First-principles data

## C₃NNbW₃ (No. 25)
r2SCAN meta-GGA results
calculated band gap Eg: 0.0 eV

## Bi₂O₅Si (No. 36)
HSE06 hybrid DFT results
calculated band gap Eg: 4.1 eV